DFT results

- Pb2TiNbO6 (P4/mmm), at 10 GPa: PBE lattice constant a 5.590 Å, lattice constant c 3.975 Å, density 8.705 g/cm³, mean distance to the nearest neighbour 2.137 Å, shortest distance from Pb to its first shell of neighbours 2.795 Å, longest distance from Pb to its first shell of neighbours 2.803 Å
- orthorhombic CMoSnTi (Pmm2): PBEsol volume 17.3 Å³ per atom
- hexagonal CSi (P-6m2): PBEsol (remark: doubtful: it includes the strain energy of another functional's geometry) energy of formation 0.97 eV per atom [experiment: CSi (phase not stated): formation enthalpy -65.3 kJ/mol (298 K, marked uncertain)]
- monoclinic ordered Si0.5Ge0.125Sn0.375 (Cm), (001) in-plane biaxial strain of -1.2%: PBE longest distance from Ge to its first shell of neighbours 2.627 Å, strain normal to the (001) plane 0.958 %